First-principles data

interstitial H in a stack of amorphous HfO2 and amorphous SiO2 between TiN(001) electrodes with 1.7 more O per nm², 10.4 Å from the electrode's outer plane at interface 2 (with the amorphous SiO2) and 0.5 Å from the boundary between the oxides, in the amorphous SiO2, 8.6×10¹³ per cm² by DFT-r2SCAN (remark: one site in one model) → number of electrons transferred from the defect to the electrode (Bader) -0.51, charge state of the H atom by Bader charge partitioning -0.72 e, length of the shortest bond formed by the H atom, with Si 1.47 angstrom
tetragonal (P42/nmc) Hf0.5Zr0.5O2 with Sm on 6.25% of the cation sites and compensating vacancies on 1.56% of the O sites, stress-free, one quasi-random Hf15Zr15Sm2O63 cell by DFT (LDA) (remark: the same calculation in r2SCAN+rVV10 missed its lab check) → tr(ε^S)/3 (static, relative) 43.1, lowest principal low-frequency permittivity at constant strain, electronic plus ionic 26.2, second-largest principal static permittivity at constant strain 48.2, maximum principal static dielectric constant, strain-clamped 54.9
gas-phase dissociative ionization e⁻ + MoO2(Me-amd) → MoO2⁺ + Me-amd + 2 e⁻, Me-amd: N,N'-dimethylacetamidinato by ωB97M-V//ωB97X-D3(BJ) (remark: not checked against measurements) → 0 K thermochemical threshold energy 13.72 eV
amorphous phase of In-Ga-Zn-O with 1:4:1 cation stoichiometry, O atom (bonded to 3 Ga; 2.73 Å from the defect) at interstitial H (charge -1; as H on metal; nearest metals Ga at 1.6 Å, Zn at 2.5 Å, Ga at 2.7 Å, In at 2.9 Å and In at 3.3 Å) by LAK on r2SCAN geometries (remark: such values missed their lab check; a learned potential made the glass; usually not the lowest form at this charge) → ¹⁷O quadrupole coupling C_Q (eQV_zz/h) 4.04 MHz
short-circuited CoAl(001)/wz-AlN(0001)/CoAl(001) heterostructure with each electrode terminated by its Co plane, 8 cation planes in the film, lattice mismatch taken up by straining the CsCl-type CoAl, sharp-interface monodomain model by PBEsol with a finer k-mesh on r2SCAN+rVV10 geometries (remark: the same calculation in r2SCAN+rVV10 missed its lab check; includes any change in the interface's bonding) → change in electron barrier height on polarisation reversal (pointing away from the electrode minus towards it) 0.55 eV
(111) face of silicon with one hydrogen atom chemisorbed on each outermost atom, band of the Si-H stretch of SiH bonded to three Si (the lower in wavenumber of 2 such; one mode per cell) at the reacting site after the step Si-H* + SiMe3(NMe2) → Si-SiMe3* + HNMe2, cell area 1.2 nm² by r2SCAN+rVV10 (remark: the product may have lower forms) → ν̃_harm 2133 cm^-1, anharmonic vibrational frequency in the Morse approximation 2053 cm^-1, harmonic freq. (deuterated, H → D) 1533 cm^-1
amorphous InGaO_x (In/Ga = 1/2), O atom (bonded to 2 In and 1 Ga; 3.94 Å from the defect) at interstitial H (charge +1; as a hydroxyl; nearest metals Ga at 2.3 Å, In at 2.5 Å, In at 2.5 Å, Ga at 2.7 Å and Ga at 2.9 Å) by LAK on r2SCAN geometries (remark: such values missed their lab check; a learned potential made the glass) → ¹⁷O quadrupole coupling C_Q (eQV_zz/h) 4.07 MHz
H₃O⁺-assisted cleavage of the Si–N bond of Si(NHSiH₃)₃-NH₂ (a Si3N4 model cluster) by HF in water, associative reaction path, 1 M etchant as a preformed complex, 3 added explicit waters by r2SCAN-D4/SMD//B3LYP-D4 (remark: this method missed its lab check; ωB97M-V's Si-N barriers are far below those from measured etch rates) → free energy of activation ΔG_act (25 °C, max. rise from reactants or any prior minimum) 44.1 kJ mol⁻¹, base-10 logarithm of the per-bond Eyring rate in s⁻¹ at 25 °C and a pre-associated etchant concentration of 1 mol L⁻¹ 5.1
OH-terminated amorphous SiO₂ (4.1 OH nm⁻²), reaction [C4H9O3P]H* + MoCl5 → [C4H9O3P]MoCl4* + HCl at a full inhibitor layer of butylphosphonic acid (bound by BuPO3H2 + OH* → PC4H10O3* + H2O; 3.4 per nm²), 1.45 nm² supercell by r2SCAN+rVV10 (remark: an unconfirmed saddle; one patch of a glass that a learned potential made; the slab has a lower form) → QTAIM charge of the reacting O atom at the transition state -1.41 e, QTAIM charge of the reacting H atom at the transition state 0.53 e, QTAIM charge of the reacting Mo atom at the transition state 2.18 e, QTAIM charge of the reacting Cl atom at the transition state -0.45 e
the reaction C6H6* → cyclo[CCHCHCHCHCH]* + H* on Al-terminated Al3Ti(110) by harmonic transition-state theory on RPBE//rev-vdW-DF2 → log₁₀(k_−1/s⁻¹), reverse step, per site with θ = 1 for each reacting adsorbate, T = 300 °C 3.1, log10 of the reactive sticking coefficient at 300 °C -18.8
K single atom on defective free-standing 1H-WS₂ monolayer with one missing W atom, in its adsorbed configuration by r2SCAN+rVV10 (remark: this method missed its lab check) → distance from the sheet's mid-plane 3.90 angstrom
polar Pca2₁ phase of Hf₀.₅Zr₀.₅O₂ with 3.12 cat.% Ga and 3.12 cat.% Ta, zero stress, one Hf₁₅Zr₁₅GaTaO₆₄ special quasirandom structure (SQS) by DFT (LDA) (remark: not checked against measurements) → Hill average of the bulk modulus, K_H 223 GPa, isotropic aggregate shear modulus, (G_V + G_R)/2 111 GPa
fluorinated α-Al2O3(0001), with 5.1 terminal F and 5.1 bridging F per nm², recoil ejection of AlF from the surface, kick along the outward normal to the group AlF as a whole, which has 2 Al-O and 1 Al-F bonds to the surface and whose Al lies 1.61 Å below the highest atom, 1.37 nm² cell at 0 K, one trajectory after a recoil of 14.15 eV by r2SCAN molecular dynamics → maximum atomic displacement in the slab as the AlF clears the surface 0.40 angstrom
F⁻-assisted hydrolysis of the Si–Si bond in the silicon cluster model SiH₂(SiH₃)-SiH₃ in aqueous solution, adduct-free direct pathway, 1 M etchant, 3 added explicit waters by ωB97M-V/SMD//B3LYP-D4 (remark: this method missed its lab check; rough, as its top isn't a saddle) → free energy of activation ΔG_act (25 °C, max. rise from reactants or any prior minimum) 109.6 kJ mol⁻¹, log10 of the Eyring rate constant per bond (s⁻¹) at 25 °C and 1 M etchant -6.4, log_10 of the per-bond second-order Eyring rate constant (M⁻¹ s⁻¹) at 25 °C in the dilute limit -6.4
InP (space group F4̄3m, cubic), tensile loading in the [100] direction, uniaxial stress state by RPBE (remark: the same calculation in r2SCAN missed its lab check) → ideal tensile strength (first maximum of the true stress) 16.2 GPa
clean Ru(0001) surface, HfCl4 adsorbed on a full inhibitor layer of diethyl disulfide (bound by Et2S2 → 2 C2H5S*; 2.5 per nm²), 1.57 nm² supercell by transition-state theory on optB88-vdW//r2SCAN+rVV10 (remark: not checked against measurements; it binds more strongly between the inhibitors; rates may be too high at low temperature; the inhibitors move aside, over an unknown barrier; with estimated vibrations) → Arrhenius E_des for intact molecular desorption at 250 °C 0.57 eV, log10 of the rate constant for non-dissociative desorption in s⁻¹ at 150 °C 10.7, log10 of the rate constant for non-dissociative desorption in s⁻¹ at 250 °C 12.1, log10 of the rate constant for non-dissociative desorption in s⁻¹ at 350 °C 12.9